Simulation summary

## Ca3Fe2O5 in Immm
PBEsol results
density of states within about 0.2 eV of the Fermi level: 0.391 states/eV per atom
spin polarisation near the Fermi level: -66.21 %